crystal, symmetry, case, functional, remark, result
F2 I1 K1, "P6_3/mmc, no. 194", (10-10) plane strained biaxially by +1.5%, WC, -, "E_strain 1.275 meV atom⁻¹; average in-plane normal stress (+ tensile, − compressive) 0.512 GPa"
Mo3 Se4 Te4 W1, "P3m1, no. 156", shear strain of +1.12% between the [1-100] and [11-20] directions, SevenNet-l3i5+D3(BJ) (machine-learned potential), -, E_strain 0.247 meV atom⁻¹; shearing stress (τ) 0.322 GPa
S1 Se3 Te1 Zn5, "Cm, no. 8", (001) plane strained biaxially by +2%, r2SCAN, -, "E_strain 4.871 meV atom⁻¹; average in-plane normal stress (+ tensile, − compressive) 1.656 GPa"
delafossite silver aluminium oxide, "R-3m, no. 166", (10-10) plane strained biaxially by +0.75%, PBEsol, -, "E_strain 1.453 meV atom⁻¹; average in-plane normal stress (+ tensile, − compressive) 3.108 GPa"
ottemannite ditin trisulfide, -, "-1.5% (001) biaxial strain, out-of-plane dimension fixed", rVV10, -, "E_strain 3.079 meV atom⁻¹; average in-plane normal stress (+ tensile, − compressive) -1.396 GPa"
stannite-type copper cadmium tin selenide, -, uniaxially strained by +4.5% along [001], r2SCAN+D3(BJ)+SOC, -, E_strain 5.748 meV atom⁻¹; longitudinal stress in uniaxial tension (+) or compression (−) 1.793 GPa
Pt1 Ru1 Sc1 Zr1, "F-43m, no. 216", (001) plane strained biaxially by +2%, BLYP, doubtful, E_strain 1.531 meV atom⁻¹
Al1 Ga1 N2, "R3m, no. 160", (10-10) plane strained biaxially by +2%, r2SCAN, -, "E_strain 11.21 meV atom⁻¹; average in-plane normal stress (+ tensile, − compressive) 8.056 GPa"
Ga3 In3 P4 Sb2, "P3m1, no. 156", shear strain of +4.5% between the [11-20] and [1-100] directions, PBEsol, -, E_strain 5.560 meV atom⁻¹; shearing stress (τ) 1.387 GPa
wurtzite zinc monoselenide, "P6_3mc, no. 186", "+3% [1-100] uniaxial strain, lateral dimensions fixed", r2SCAN, -, E_strain 6.409 meV atom⁻¹; longitudinal stress in uniaxial tension (+) or compression (−) 3.034 GPa
magnesium pyrovanadate, "C2/m, no. 12", "-1.5% (100) biaxial strain, out-of-plane dimension fixed", r2SCAN, -, "E_strain 4.702 meV atom⁻¹; average in-plane normal stress (+ tensile, − compressive) -4.287 GPa"
Cl1 F6 K1, "R-3, no. 148", uniaxially strained by +1.5% along [11-20], r2SCAN, -, E_strain 0.271 meV atom⁻¹; longitudinal stress in uniaxial tension (+) or compression (−) 0.391 GPa